Computed values

Within DFT (PBEsol), the neutral magnesium vacancy in Mg4GeSiO8 [I-4, No. 82] (periodic cell with 28 atoms) is found to have an average nearest-neighbor outward relaxation at the defect site of 0.233 Å and a max. displacement of host atoms of 0.386 Å.
A neutral Se vacancy (site 1 of 3) in Mo4SSe3Te4 [Pm] (24-atom cell) was studied in r2SCAN+rVV10, where its average nearest-neighbor outward relaxation at the defect site equals -0.042 Å and its max. displacement of host atoms equals 0.058 Å.
Within DFT (PBE), neutral indium on the phosphorus site in In2PAs [P-4m2, No. 115] (periodic cell with 32 atoms) is found to have an average nearest-neighbor outward relaxation at the defect site of 0.181 Å and a max. displacement of host atoms of 0.274 Å.
Neutral tantalum on the niobium site in TaNbCN [R3m, No. 160] (periodic cell with 28 atoms) was studied in DFT (PBE), where its average nearest-neighbor outward relaxation at the defect site equals -0.021 Å and its max. displacement of host atoms equals 0.025 Å.